Simulation summary

PBEsol predicts that ScGaO₃ (R3c) (-3% uniaxial strain along [0001], other dimensions held) (remark: doubtful) has an orientationally averaged effective hole mass (harmonic average) of 1.978 m_e.
PBE predicts that In₃AlP₄ (P4̄3m) (+2.4% biaxial strain in the (001) plane, other dimensions held) has an orientationally averaged effective hole mass (harmonic average) of 0.148 m_e, an elastic strain energy of 12.47 meV per atom and an average in-plane stress (tensile positive) of 3.122 GPa.
LDA gives GaAlBN₃ (P6₃mc) an orientationally averaged effective hole mass (harmonic average) of 0.523 m_e.
PBEsol gives SiGe5N8 (Pm) (-2% biaxial strain in the (010) plane) (remark: doubtful) an orientationally averaged effective hole mass (harmonic average) of 1.326 m_e and an elastic strain energy of 13.38 meV per atom.
PBEsol gives HgBe₃S₃Se (P3m1) an orientationally averaged effective hole mass (harmonic average) of 0.608 m_e, a Voigt–Reuss–Hill shear modulus of 41.68 GPa, an isotropic Young's modulus in the Voigt–Reuss–Hill (VRH) scheme of 106.2 GPa, a stiffness matrix element C11 of 125.1 GPa and a stiffness matrix element C12 of 47.36 GPa.
PBEsol predicts that Li2MnF6 (P-3m1) (+1% biaxial strain in the (0001) plane) (remark: doubtful) has an orientationally averaged effective hole mass (harmonic average) of 5.550 m_e.
PBEsol gives a 2D sheet of Hf₃S₅Se (-0.75% biaxial strain in its plane) an orientationally averaged effective hole mass (harmonic average) of 0.226 m_e, an elastic strain energy of 1.435 meV per atom and an avg. in-plane σ2D (tension > 0) of -0.753 N/m.
PBE gives CdScInO₄ (R3m) (+1.5% uniaxial strain along [0001]) an orientationally averaged effective hole mass (harmonic average) of 2.282 m_e, an elastic strain energy of 1.703 meV per atom and an axial stress under uniaxial loading (tensile positive) of 2.581 GPa.